Ti3Co2In3 (P-62m), on the lattice of Zr3Co2In3 by LDA => density of states within about 0.2 eV of the Fermi level 0.741 states/eV per atom
CrZrCN (R3m) by MS1 (remark: not the ground state) => density of states within about 0.2 eV of the Fermi level 0.233 states/eV per atom, mean Fermi velocity 4.207 10⁵ m/s, spin polarisation near the Fermi level 53.65 %, largest spin moment on one atom 2.677 μB